First-principles data

Compound, System, Theory, Remark, "Bulk energy difference ΔE, parent phase minus monoclinic (P21/c) phase [meV per cation]"
free-standing cubic (P-43m) ZrO2(111) slab with 3 cation layers, "pristine surface, fixed symmetry", r2SCAN+rVV10, not checked against measurements, 88.4
unsupported (101) nanosheet comprising 8 cationic layers of orthorhombic Pca21-Hf0.5Zr0.5O2, "P ∥ c, alternating Hf/Zr planes, 1 H2O(ads)/37 Å² on each face", r2SCAN on r2SCAN+rVV10 geometries, not checked against measurements, 54.6
unsupported (011) nanosheet comprising 4 cationic layers of orthorhombic Pca21-HfO2, "1×2 slab, polar c axis, 1 extra O²⁻ on the as-cut positive face and as many missing from the as-cut negative face per 74 Å² cell", r2SCAN on r2SCAN+rVV10 geometries, not checked against measurements, 61.7